HfTiRu in #38 | r2SCAN | energy of formation -0.53 eV/atom
Ba<sub>3</sub>Pt<sub>2</sub>Au<sub>3</sub> in #63 | r2SCAN | mean Bader basin volume (Ba) 27.0 Å³ | mean Bader basin volume (Pt) 29.5 Å³ | mean Bader basin volume (Au) 30.3 Å³
Pd<sub>5</sub>Pt in #12 | r2SCAN | electrons per atom (filled shells, Pd 4d) 9.2 | band centre from the Fermi level (filled shells, Pd 4d) -2.67 eV | electrons per atom (filled shells, Pt 5d) 8.9 | band centre from the Fermi level (filled shells, Pt 5d) -3.02 eV
Hf<sub>3</sub>Ir<sub>3</sub>GaGe<sub>2</sub> in #189 | r2SCAN | colour CIELAB (L*) 75 | colour CIELAB (a*) 3 | colour CIELAB (b*) 1 | colour CIELAB (C*) 3
Cu<sub>2</sub>InSn<sub>2</sub> in #15 | r2SCAN | electrons per atom (filled shells, Sn 5s) 1.6 | band centre from the Fermi level (filled shells, Sn 5s) -7.03 eV | electrons per atom (filled shells, Sn 5p) 2.6 | band centre from the Fermi level (filled shells, Sn 5p) -2.97 eV
Lu<sub>2</sub>Mo<sub>3</sub>O<sub>12</sub> in #15 | r2SCAN | elastic constant (C11) 150 GPa | elastic constant (C12) 32.1 GPa | elastic constant (C13) 75.8 GPa | elastic constant (C22) 135 GPa | elastic constant (C23) 65.8 GPa | elastic constant (C33) 147 GPa
SrIrIn<sub>3</sub> in #11 | r2SCAN | states at Fermi level with spin-orbit coupling 0.46 per eV per atom
Y<sub>5</sub>P<sub>4</sub>S in #87 | r2SCAN | permittivity at 633 nm (ε1) 9.7 | permittivity at 633 nm (ε2) 6.1
Ru<sub>4</sub>Rh<sub>3</sub>Pt<sub>2</sub> in #12 | r2SCAN | elastic constant (C11) 475 GPa | elastic constant (C12) 211 GPa | elastic constant (C13) 207 GPa | elastic constant (C22) 497 GPa | elastic constant (C23) 214 GPa | elastic constant (C33) 482 GPa
C<sub>16</sub>H<sub>24</sub>AgKN<sub>4</sub>O<sub>12</sub> in #87 | r2SCAN+rVV10 | gap slope with pressure 97.5 meV/GPa | calculated gap slope with log volume -1.96 eV | calculated least direct gap slope with log volume -1.96 eV | hydrostatic bulk modulus 20.1 GPa
C<sub>40</sub>H<sub>26</sub>Br<sub>2</sub> in #5 | r2SCAN+rVV10 | energy above hull 168 meV/atom | cohesive energy 5.43 eV/atom | density 1.55 g/cm³
TiVW in Imma | r2SCAN | interband ε2 (0.5 eV) 61 | interband ε2 (0.75 eV) 55 | interband ε2 (1 eV) 44 | interband ε2 (1.25 eV) 40 | interband ε2 (1.5 eV) 38 | interband ε2 (2 eV) 34
AuCl<sub>2</sub> in #2 | r2SCAN+rVV10 | elastic constant (C11) 32.9 GPa | elastic constant (C12) 8.1 GPa | elastic constant (C13) 17.9 GPa | elastic constant (C22) 27.5 GPa | elastic constant (C23) 15.1 GPa | elastic constant (C33) 38.8 GPa
Sr<sub>3</sub>Pd<sub>3</sub>Au in #12 | r2SCAN | mean Bader basin volume (Sr) 20.4 Å³ | mean Bader basin volume (Pd) 31.3 Å³ | mean Bader basin volume (Au) 29.1 Å³
Cs<sub>4</sub>YbSn<sub>3</sub>Se<sub>9</sub> in #146 | r2SCAN+rVV10 | nearest neighbours (Sn–Se) 2.50 Å | nearest neighbours (Yb–Se) 2.92 Å | nearest neighbours (Cs–Se) 3.66 Å
C<sub>10</sub>H<sub>13</sub>Cl<sub>3</sub>CoN<sub>4</sub> in #9 | r2SCAN+rVV10 | calculated band gap 2.07 eV
Cu3TiO4 in P2/m | r2SCAN+U | mean Bader charge (Cu) 0.81 e | mean Bader charge (Ti) 2.37 e | mean Bader charge (O) -1.20 e
Fr<sub>2</sub>NaDyI<sub>6</sub> in #225 | HSE06 (remark: 4f levels left out) | calculated least direct gap 4.22 eV | calculated band gap with spin-orbit coupling 3.97 eV | calculated least direct gap with spin-orbit coupling 3.97 eV
Ba<sub>3</sub>TiSb<sub>3</sub> in #64 | r2SCAN+rVV10 | nearest neighbours (Ti–Sb) 2.73 Å | nearest neighbours (Ba–Sb) 3.45 Å
Ba2AgZn3Sb4 in P-4m2 | r2SCAN+rVV10 | nearest neighbours (Zn–Sb) 2.65 Å | nearest neighbours (Ag–Sb) 2.85 Å | nearest neighbours (Ba–Ag) 3.58 Å
Ca<sub>2</sub>ScPt<sub>7</sub>Si<sub>3</sub> in #119 | r2SCAN | width of hyperbolic range 0.00 eV | mean interband ε2 from 800 to 2500 nm 37
KLiSnF<sub>4</sub> in #11 | HSE06 | calculated band gap 3.93 eV
LaNbGe<sub>3</sub> in #194 | r2SCAN | volume 20.8 Å³/atom
RhCuSi in P4/nmm | r2SCAN | absorption of a small sphere in water (400 to 700 nm) 11 μm²/μm³ | absorption of a small sphere in water (700 to 1350 nm) 4.2 μm²/μm³